| Formula | Space group | System | Method | Result |
|---|---|---|---|---|
| HfCuLuS4 | P4122 | neutral sulfur vacancy defect (Vac_S) | r2SCAN | net moment change per monovacancy (ΔM_vac) 0.00 Bohr magnetons |
| Sr5Ti4O15 | C2/m | - | r2SCAN+U | average surface energy γ_avg of the Wulff particle 0.85 J/m^2; surface area fraction of the dominant form on the equilibrium crystal shape 50 %; degree of flatness of the equilibrium particle shape 1.9; elongation of the equilibrium crystal shape 1.04; sphericity Ψ of the equilibrium particle shape 0.82; formation energy of a 5 nm nanoparticle -3.019 eV per atom |
| VZrGe | P4/nmm | - | r2SCAN | G-modulus 82 GPa; tensile modulus 206 GPa |
| MoRhYO6 | P21/c | - | r2SCAN | D_calc 6.06 g/cc; energy above the convex hull of competing phases 16 meV per atom; atomization energy per atom 5.91 eV per atom |
| Hf2CuZnGe2 | Pmc21 | - | r2SCAN | magnetic moment 0.00 μB/atom |
| PtCu6O8 | C2/m | - | r2SCAN | max. atomic moment 0.55 Bohr magnetons; magnetization 0.00 T; energy change from FM to the most stable non-FM ordering -45 meV per magnetic atom |
| LuLi6N3(01-12) slab | R-3m | - | r2SCAN | ionisation energy I at the semilocal level 2.57 eV; electron affinity (semilocal DFT) 1.59 eV |
| CsXe34I(10-12) slab | P-6m2 | - | r2SCAN+rVV10 | surface energy σ 0.09 J/m^2 |
| V3CoN4(0001) slab | P63/mmc | - | r2SCAN | surface energy σ 2.83 J/m^2 |
| LiGeO2F | C2/m | - | r2SCAN+rVV10 | G-modulus 42 GPa; tensile modulus 112 GPa |
| L12 MnNi3 | Pm-3m | (221) surface | r2SCAN | surface energy σ 2.42 J/m^2 |
| ordered W0.5Mo0.5O3 | P-43m | - | HSE06 | formation energy per atom -1.99 eV per atom |